We ran r²SCAN+SOC on trigonal Ga6AuPd5Mg3Ca3 in P31m (distant pair) (remark: doubtful: it includes the strain energy of another functional's geometry) and found that its pair interaction energy E_int (negative values indicate attraction) is -0.009 eV.